{"compound": "KCl", "space_group": "Pm-3m", "experimental value": "KCl (cubic, Fm-3m): density = 1.984 g/cm³ (specific gravity)", "method": "LDA", "lattice parameter a [Å]": 3.626, "ρ [g/cc]": 2.595, "mean nearest-neighbor separation [Å]": 3.141, "mean interatomic distance between potassium and its 8 nearest neighbouring atoms [Å]": 3.141}
{"compound": "PbFe2SnO6", "space_group": "R3", "system": "Al substituting for Pb, 1 in 4", "method": "PBEsol", "lattice parameter a [Å]": 5.334, "c-axis lattice parameter [Å]": 13.93, "mean dopant-site bond length (CN = 6) [Å]": 2.019, "change in cell volume per atom [%]": -3.084}